First-principles data

compound  system  functional  remark  result
gas-phase dissociative ionization Mg(OH)(hfac) + e⁻ → Mg(OH) + hfac⁺ (rearranged) + 2 e⁻  hfac: hexafluoroacetylacetonato  ωB97M-V//ωB97X-D3(BJ)  not checked against measurements  reaction threshold energy from thermochemistry at 0 K 15.39 eV
clean Ta(110)  O atom (in OH; bonded to H, and to 3 Ta of the surface; one of 2 alike) of reacted H2O2 (split into 2 × OH (on Ta)), adsorption density 0.81 nm⁻²  RPBE ΔSCF on r²SCAN+rVV10 geometries  not checked against measurements; other products may be lower  O 1s CLS (ref. O bonded to H and O in gaseous H2O2, work function of the adsorbate-free surface added) -3.42 eV